compound, symmetry, system, method, result
2H-MoTe2, P63/mmc, "Li substituting for Mo, 1 in 8", r2SCAN+rVV10, lattice constant a 3.565 Å; lattice constant c 14.26 Å; mean distance from the doped site to its 6 nearest neighbours 2.829 Å; change in volume per atom 1.849 %
CaSnO3 (calcium metastannate), "Pnma, #62", "bismuth substituting for calcium (BiCa), 1 in 8", r²SCAN, lattice constant a 5.739 Å; lattice constant b 7.957 Å; lattice constant c 5.547 Å; mean distance from the doped site to its 8 nearest neighbours 2.539 Å; change in volume per atom 2.381 %